DFT results

Q: What does SCAN give for Ba2LuPO6 (space group Fm-3m)?
A: The effective mass of electrons is 0.40 m_e.

Task: estimate the DFT (r2SCAN) result for Cs5CuO2Te (space group P4/mmm).
Answer: effective mass of electrons 0.57 m_e

Q: What does DFT (LDA) give for PdK2H2 (space group I4/mmm, tetragonal)?
A: The effective mass of electrons is 0.27 m_e.

Q: What does PBEsol+D3(BJ) give for RbCsS (space group R-3m, rhombohedral)?
A: The effective mass of electrons is 0.34 m_e.

Task: estimate the r2SCAN+D3(BJ)-ATM result for AgSrAsO4 (space group Cmcm, orthorhombic).
Answer: effective mass of electrons 0.37 m_e

Q: What does optB88-vdW give for ordered In0.25Ga0.625Al0.125P (space group P3m1, trigonal)?
A: The effective mass of electrons is 0.16 m_e.

Q: What does DFT (PBEsol) give for TaKP2 (space group I-42d, tetragonal)?
A: The effective mass of electrons is 0.68 m_e.

Task: estimate the hybrid DFT (HSE06) result for Ga3In3Sb2As4 (space group Cm, monoclinic).
Answer: effective mass of electrons 0.03 m_e

Q: What does PBEsol+D3(BJ) give for I3F (space group Cmc2_1, orthorhombic)?
A: The effective mass of electrons is 0.26 m_e.

Task: estimate the HISS+SOC result for CdN6 (space group C2, monoclinic).
Answer: effective mass of electrons 1.01 m_e

Q: What does DFT (PBEsol) give for ZnAl2SnN4 (space group I-4)?
A: The effective mass of electrons is 0.20 m_e.

Q: What does DFT (r2SCAN) give for Zn3PbSTe3 (space group R3m, rhombohedral)?
A: The effective mass of electrons is 0.53 m_e.

Task: estimate the PBEsol+SOC result for ordered Rb0.5Na0.5LiSe (space group P4mm, tetragonal).
Answer: effective mass of electrons 0.26 m_e

Q: What does hybrid DFT (HSE06) give for ordered Sc0.4In0.4Al0.2N (space group R3m, rhombohedral)?
A: The effective mass of electrons is 0.57 m_e.

Q: What does hybrid DFT (HSE06) give for Zn3SeTe2 (space group Imm2, orthorhombic)?
A: The effective mass of electrons is 0.12 m_e.

Q: What does DFT (LDA) give for YPSe4 (space group P-1)?
A: The effective mass of electrons is 0.72 m_e.

Q: What does HISS give for ScCdCuS3 (space group Cm, monoclinic)?
A: The effective mass of electrons is 0.36 m_e.

Task: estimate the DFT (r2SCAN) result for ZnSiPSb (space group Cc, monoclinic).
Answer: effective mass of electrons 0.38 m_e

Q: What does DFT (r2SCAN) give for ordered Li2S0.5Se0.5 (space group R-3m, rhombohedral)?
A: The effective mass of electrons is 0.38 m_e.

Q: What does DFT (r2SCAN) give for Sc2Sr3O5Te (space group P4/mmm, tetragonal)?
A: The effective mass of electrons is 0.48 m_e.

Task: estimate the DFT (PBEsol) result for CuAgSr2O4 (space group C2/m, monoclinic) (remark: doubtful).
Answer: effective mass of electrons 1.07 m_e

Q: What does DFT (PBEsol) give for SnBaKRbI6 (space group R3, rhombohedral)?
A: The effective mass of electrons is 0.85 m_e.

Task: estimate the DFT (r2SCAN) result for Ba2SiGeO6 (space group Fm-3m).
Answer: effective mass of electrons 0.16 m_e

Task: estimate the DFT (PBEsol) result for ordered Mg0.75Hg0.25O (space group C2/m, monoclinic).
Answer: effective mass of electrons 0.25 m_e